- In-doped 3C-SiC (F-43m) with 6.25% of the Si sites substituted (3.0×10²¹ cm⁻³), periodic dopants in the neutral charge state, lattice vectors of the r2SCAN-relaxed undoped host, spin-orbit effects omitted: DFT (r2SCAN) (remark: not checked against measurements) Fermi level below the valence band edge (undoped host with as many holes in rigid bands) 0.263 eV, density of states at the Fermi level (undoped host with as many holes in rigid bands) 1.6e+22 per eV per cm³
- α-aluminum(III) oxide, Si–Ge complex (Si_Al–Ge_Al), charge 0, atom: O with 1 Si at 1.82 Å, 2 Al at 1.84 to 1.89 Å and 1 Ge at 2.37 Å, 1.8 Å from the defect: HSE06 ΔSCF on r2SCAN geometries (remark: such values missed their lab check) core-level O 1s binding-energy shift (relative to the perfect crystal) -0.21 eV
- adlayer of IrCp on Ir(111), supercell area of 1.61 nm²: rev-vdW-DF2 work function (4.3 per nm²) 3.21 eV, mean Bader charge per adsorbate (4.3 per nm²) 0.08 e
- the gas-phase dissociative electron attachment e⁻ + SiCl3I → SiCl2I + Cl⁻: PBE0-D3(BJ)//ωB97X-D3(BJ) (remark: not checked against measurements) thermochemical threshold energy at 0 K 0.90 eV
- an isolated pair of neutral Mg and Zr atoms, lowest electronic state found, head-on collision, by centre-of-mass energy: scalar-relativistic CCSD(T) (remark: not checked against measurements) distance of closest approach (at 3000 eV) 0.3253 Å
- interstitially dissolved O at the [1-10] symmetric tilt Σ3 (111) grain boundary in CsCl-type NiAl, most stable site, solute coverage of 1 atom per 0.57 nm²: DFT (r2SCAN) shortest O-Al distance from the solute 1.86 Å, shortest O-Ni distance from the solute 2.01 Å, Bader charge of the O solute -1.65 e, Voronoi volume of the O solute 9.0 Å³
- O3 on a GaN(0001) slab with NH2 on three out of four top Ga atoms and NH3 on the others, coverage 0.95 per nm², reacted: split into O (on N) and O2 (unbound), 1 O-O bond opened: ωB97M-V//r2SCAN+rVV10 (remark: not checked against measurements; the slab has an unscreened polarization field; other products may be lower) reactive adsorption energy from the gas (negative if exothermic) -2.08 eV
- baddeleyite-type hafnium(IV) oxide, N–H complex (N_i–H_i), charge +2, C1 symmetry, local vibrational mode: the 3rd highest of 4, a bend or wag of H across its bond to N: DFT (r2SCAN) (remark: the structure may be metastable in r2SCAN) isotope shift of the harmonic wavenumber (¹⁵N in place of ¹⁴N at the defect's N) -2.8 cm-1, isotope shift of the harmonic wavenumber (¹⁸O in place of ¹⁶O at an O 1.44 Å from the defect's N) -3.3 cm-1